amorphous Hf2Si2O5N2 with one added Ni atom, q = 0, average of the lowest-energy sites of the cells; PBEsol on r2SCAN geometries (remark: not checked against measurements; a learned potential made the glass); solution energy referenced to bulk Ni 0.97 eV; solution energy relative to a free nickel atom -4.49 eV
α-quartz SiO2 (P3221), S on O's site next to interstitial H, net spin 1 μB at charge 0 and 0 μB at charge -1, in a metastable form at charge 0; r2SCAN + one-dimensional multiphonon theory with HSE06 coupling (remark: one charge is never the lowest (negative U); such values missed their lab check badly, and real capture can be far faster); direct non-radiative multiphonon capture cross-section for electrons at 300 K, defect initially in charge state 0 3.3e-23 cm²
a single Bi adatom at a close-packed step of Au(100); transition-state theory on PBEsol with r2SCAN+rVV10's prefactor (remark: the same calculation in r2SCAN+rVV10 missed its lab check on barriers); terrace site-to-site jump frequency per path at 25 °C 0.0082 s⁻¹; terrace site-to-site jump frequency per path at 100 °C 6.1 s⁻¹; terrace site-to-site jump frequency per path at 250 °C 11000 s⁻¹; terrace site-to-site jump frequency per path at 400 °C 750000 s⁻¹
cubic Rh (Fm-3m), Ti_Rh + H_i defect complex, cell with 108 lattice sites, defect–defect distance 3.31 Å, 3 bridging host atoms, H 6-fold coordinated to Rh; DFT (r2SCAN); relaxation volume change ΔV_rel on pairing -0.1 Å3; max. displacement of a matrix atom 0.04 angstrom; partial charge on titanium from Bader analysis 1.53 e; shortest titanium-rhodium distance 2.67 angstrom; Ti off-site displacement 0.01 angstrom; partial charge on hydrogen from Bader analysis -0.08 e
Zn(C2H5)2 adsorbed on a Ru(0001) slab already carrying 3.1 Me-amd per nm², 1.59 nm² cell, Me-amd: N,N'-dimethylacetamidinate; rev-vdW-DF2; shortest adsorbate-to-substrate Zn–Ru bond distance 2.73 angstrom; d_Zn–C of the adsorbed species 2.06 angstrom; C–C bond length in the adsorbate 1.53 angstrom
the reaction SiIOC(CH3)(CHC(CH3)(O))* → acac* + SiI* on Sc/Si-terminated ScSi(010) (axes c < a < b), acac: acetylacetonate; RPBE//rev-vdW-DF2 (remark: close to its periodic image, so may depend on the cell's size; the path may rise further; the barrier may be far too high, as the path may not begin at the reactant's lowest pose; only an estimate, as no saddle converged; further bonds break past the saddle); forward activation barrier from the adsorbed reactant 0.91 eV
Mo2C (Pbcn), Zr migration by the vacancy mechanism, on Mo's site, paired with a vacancy of Mo, axes a < c < b; optB86b-vdW on r2SCAN geometries (remark: the same calculation in r2SCAN missed its lab check); diffusion activation energy at constant vacancy concentration 2.54 eV
substitutional fluorine impurity (F_O) in an amorphous oxide of In and Zn in the atomic ratio 2:1, oxygen site, original nearest neighbors: Zn 1.90 Å, In 2.05 Å, In 2.08 Å; HISS (remark: a learned potential made the glass; not checked against measurements; one site in one model; includes a lasting rearrangement of the glass); Fermi level, counted upwards from the conduction band minimum, at which the ion takes two electrons and parts into a neutral O vacancy and a distant ion (charge +1) 0.35 eV
a-ZnSnO3, reaction Sn-O + NH3 → Sn-NH2 + H-O of one molecule with one Sn-O bond, for cleavage of an individual 1.96 Å Sn–O bond chosen for a low-lying transition state, target Sn bearing 5 O, departing O shared by 1 Sn and 2 Zn at 110° and 112° to that bond; r2SCAN+rVV10 (remark: a learned potential made the glass; other bonds change too; includes a lasting rearrangement of the glass); ZPE correction to the energy of the unreacted molecule next to the bond (relative to the free gas and bare glass) 0.17 eV
cubic AlSc (Pm-3m), free-standing [100] nanowire (d = 0.47 nm), 3 atoms/cell, cell formula Al2Sc; DFT (r2SCAN) (remark: this method missed its lab check on elements' work functions; the relaxation wasn't fully converged; magnetic here, unlike the bulk, perhaps spuriously); workfunction ϕ 3.45 eV
bare GaAs(110) surface, surface As atom (bonded to 3 Ga, and to Zr of the adsorbate; 0.2 Å below the adsorbate-free surface's top heavy atom) beside intact adsorbed Zr(NMe2)4, coverage = 0.74/nm2; PBEsol ΔSCF on r2SCAN+rVV10 geometries (remark: its lab check passed, but had no case like this; its calibration, in a metal, may not carry over); As 3d5/2 binding energy (referenced to the vacuum level of the adsorbate-free surface, calibrated to one measured line) 45.39 eV
RuAl (Pm-3m), step along [1-11] on the (110) surface, unreconstructed, one layer high; LDA on rescaled PBEsol geometries (remark: not checked against measurements; not resolved from the numerical error); step interaction parameter A (E_int/L = A/w² for step length L and terrace width w) -22 meV Å
Zn_1 on clean AlN(10-10); DFT (PBEsol) (remark: the same calculation in r2SCAN+rVV10 missed its lab check on metal adatoms); adatom adsorption energy E_ads (gas-phase atom as zero, negative if bound) -0.967 eV
N at the coherent twin boundary of a Σ3 (111)[1-10] symmetric tilt bicrystal of fcc Ir, interstitial solute, areal density 1.3 nm⁻²; DFT (r2SCAN); minimum N-Ir internuclear distance 1.91 angstrom; Q_Bader of solute N -0.93 e; grain boundary expansion relative to the clean boundary, measured along the boundary normal 0.08 angstrom
pyridine adsorbed on bare amorphous HfO2, 0.84 intact molecules per nm²; rev-vdW-DF2//r2SCAN+rVV10 (remark: not checked against measurements; one small patch, and a learned potential made the glass); energy of adsorption, negative when adsorption is favorable -1.71 eV
thermal ALD of CuAl2 on Al-terminated θ-CuAl2(001) from [CuI]3, then Al(N(CH3)2)3, then H2, doses: 10 Pa for 2 s then 100 Pa for 10 s then 100 Pa for 10 s, with 5 s purges; a mean-field microkinetic model on rev-vdW-DF2 (worse than guessing on published processes) (remark: this model missed its lab check; growth may be false or begin too cold, as the functionals may put it too far downhill; growth from the precursor alone may be false; saturation is unsure, as dense layers rebuild the surface; by-products leave only because the model's crowding weakens their binding; unlimited, CVD-like growth from an endless supply of gas, off the film's composition, with solid C favoured; not yet steady); net growth per cycle of aluminum at a deposition temperature of 400 °C 0.00 atoms/nm²; net growth per cycle of copper at a deposition temperature of 400 °C 3100 atoms/nm²
amorphous ternary oxide containing indium and gallium in a mole ratio of 3 to 1, H atom (of a hydroxyl; nearest O at 0.974 and 1.92 Å; its O has In at 2.13 Å (which has 6 O), Ga at 2.20 Å (5 O), In at 2.25 Å (6 O)) at interstitial H (charge +1; as a hydroxyl; nearest metals Ga at 2.2 Å, In at 2.6 Å, In at 2.6 Å, In at 2.7 Å and In at 2.7 Å); HSE06 on r2SCAN geometries (remark: such values missed their lab check, which had only other elements; a learned potential made the glass); quadrupolar coupling C_Q(²H) 0.267 MHz; quadrupolar asymmetry parameter η_Q 0.03
single B atom inserted into amorphous Ti37Al27C36, in one cell, at the most stable site, with nearby atoms C 1.63, Ti 2.32, Ti 2.35, Ti 2.36, Ti 2.38, Ti 2.43, Ti 2.48 Å away; DFT (r2SCAN) (remark: a most stable site has a host atom moved to another place, and a lower one may have been missed; a learned potential made the glass); AIM charge of B -0.89 e; rough estimate of the partial volume of boron 5.4 Å3; max. displacement u_max of the host atoms (reached by C) 3.28 angstrom
hydroxylated α-Al2O3(1-102) surface with 4.1 terminal and 4.1 bridging OH groups per nm², band of the bend of OH bonded to three Al (mixed with the Al-O stretch of O bonded to three Al and Hf; the 4th highest in wavenumber of 4 such; one mode per cell) at the reacting site after the step O-H* + HfCl4 → O-HfCl3* + HCl, 1.2 nm² surface cell; rev-vdW-DF2 (remark: not checked against measurements; the product may have lower forms; less sure, as it couples to atoms that were held); infrared band strength per cell for out-of-plane polarisation 3.3 km/mol
β-phase Ga2O3 (C2/m) at a doping level of 1.6×10²¹ cm⁻³ (Re substituting for 4.17% of the Ga atoms), periodic supercell, dopant charge state q = 0, site next to 6 O, undoped r2SCAN cell parameters, site point group m, SOC not included; LAK on r2SCAN geometries (remark: not checked against measurements; dopant states pin the Fermi level, so the carrier count is an estimate); rhenium character of the conduction band edge 3.2 %; CB edge exchange splitting (minority spin minus majority spin) 0.005 eV
gaseous SnMe2Br, name: bromodimethyltin; G0W0@ωB97X-D3(BJ)//ωB97X-D3(BJ) (remark: not checked against measurements); IE of occupied level 1, numbered from the top with degenerate levels merged 8.1 eV; IE of occupied level 2, numbered from the top with degenerate levels merged 9.8 eV; IE of occupied level 3, numbered from the top with degenerate levels merged 10.1 eV; IE of occupied level 4, numbered from the top with degenerate levels merged 10.3 eV; IE of occupied level 5, numbered from the top with degenerate levels merged 10.6 eV; IE of occupied level 6, numbered from the top with degenerate levels merged 11.0 eV
amorphous ternary oxide containing gallium and zinc in a mole ratio of 5 to 1, O atom (bonded to 2 Ga and 1 Zn at 1.83 to 2.02 Å), undefected host, quenched structure no. 7; DFT (r2SCAN) (remark: such values missed their lab check; a learned potential made the glass); ¹⁷O quadrupolar coupling constant C_Q 5.30 MHz; quadrupolar asymmetry parameter η_Q 0.57
4H-SiC (P6_3mc), complex of phosphorus substituting for silicon and gallium substituting for silicon (P_Si–Ga_Si), 4H polytype, charge 0, Cs symmetry, atom: the defect's P, with 4 C as neighbours; HSE06 at r2SCAN's lattice; highest single-atom vibrational wavenumber with all other atoms frozen 544 cm⁻¹
bixbyite In2O3, complex of zinc substituting for indium and silicon substituting for indium (Zn_In–Si_In), charge +1, spin 1/2, on the In site with 6 O at a mean 2.19 Å and the In site with 6 O at a mean 2.19 Å, about C1 symmetry, nucleus: In with 6 O at 2.14 to 2.41 Å, 2.19 Å from the atom with the most spin; DD-PBE0 on HSE06 geometries (remark: a lower, rearranged state exists; the isotropic part lacks core polarization); Fermi contact hyperfine parameter a of ¹¹⁵In -85.8 MHz; anisotropic ¹¹⁵In hyperfine interaction constant b (A∥ = a + 2b) 1.08 MHz
nitrided SiO2/4H-SiC (polar faces), C atom (bonded to 3 Si at 1.85 to 1.86 Å; 1.9 Å from the defect's centre; 3.6 Å into the 4H-SiC from the interface at the C face (000-1) of 4H-SiC) at interstitial H (charge 0; spin moment 1 μB; 2.1 Å into the 4H-SiC from the interface at the C face (000-1) of 4H-SiC) in a stack; hybrid DFT (HSE06) (remark: one small model of the interface); net charge on C from ground-state IAO population analysis -0.87 e
rock-salt MgO, complex of sodium substituting for magnesium and boron substituting for magnesium (Na_Mg–B_Mg), charge +1, spin 1/2, about C1 symmetry, nucleus: Mg with 6 O at 2.02 to 2.12 Å, 2.11 Å from the atom with the most spin; hybrid DFT (HSE06) (remark: the isotropic part lacks core polarization); ²⁵Mg Fermi contact term a_iso 5.03 MHz; ²⁵Mg axial hyperfine parameter b (A∥ = a + 2b) -0.81 MHz
interstitial O atom in the vicinity of the a-La2O3/a-SiO2 interface, 4.8 Å into the amorphous SiO2 from interface 2, bonded to 1 O + 1 Si at charge 0, bonded to 2 Si at charge -2, Fermi level at the VBM of amorphous La2O3, against O2 molecules; DFT (r2SCAN) (remark: one site in one model; not checked against measurements); defect formation energy in charge state 0 1.40 eV; defect formation energy in charge state -1 2.27 eV
magnesium at a Σ3 (110) twist grain boundary in body-centered cubic molybdenum, substitutional at Mo site, 1.19 solute atoms/nm²; r2SCAN + Landauer transport (remark: this method missed its lab check on pure metals' clean boundaries; the solute hardly binds there; the solute's site lies off the boundary plane; may not be converged); increase in resistance-area product over the clean boundary 0.128 fΩ m²; RA product 0.888 fΩ m²; average reflection probability R 50.7 %; Landauer conductance per unit cross-sectional area 0.5707 ×10¹⁵ S/m²
bond scission in MoN(PF3)3* to give MoN(PF3)2* and PF3* on a β-Mo2N(001) slab terminated by Mo and N atoms; harmonic transition-state theory on optB88-vdW//rev-vdW-DF2 (remark: the same calculation in rev-vdW-DF2 missed its lab check on barriers; the program warned about an electronic state); log10 of the forward rate coefficient in s⁻¹ at 200 °C 6.8; log10 of the forward rate coefficient in s⁻¹ at 300 °C 8.1; log10 of the forward rate coefficient in s⁻¹ at 400 °C 8.9
shorted MIM capacitor with a monoclinic (P21/c) HfO2(001) dielectric and Pt(110) electrodes, 8 cation planes, same lattice as the polar phase, twofold axis a lying along the polar phase's long axis, fcc Pt electrodes strained onto the film, abrupt monodomain; PBEsol with a finer k-mesh on r2SCAN+rVV10 geometries (remark: the same calculation in HSE06 missed its lab check; the electrode is strained by up to 6.2%; an electrode reconstructed); n-type Schottky barrier height Φ_Bn (mean of the two interfaces) 1.94 eV; hole barrier height averaged over both interfaces 2.10 eV
short-circuited Ru(0001)/HfO2(111)/Ru(0001) capacitor with a polar Pca2_1 film, 6 cation planes thick, hcp Ru strained to fit the film, abrupt single-domain model, polarization counted from cubic fluorite, with 1/2 O removed for each outermost cation at its top interface, polarized away from the top interface; HSE06 band edges on the r2SCAN+rVV10 line-up (remark: this method missed its lab check); electron Schottky barrier height with polarization pointing away from the interface 2.36 eV; conduction-band offset from the electrode Fermi level (P toward the interface) 2.74 eV; p-type SBH (polarization away from the interface) 3.76 eV; Schottky barrier for holes Φ_Bp (P toward the contact) 3.37 eV
PdCl2 bulk (Pnnm), etch reaction PdCl2(s) + H2O(g) → PdCl(OH)(g) + HCl(g); HSE06-D3(BJ)//r2SCAN+rVV10 (remark: only r2SCAN+rVV10 has a lab check's verdict; another spin state is close in energy); energy change of the overall reaction per etched atom 3.89 eV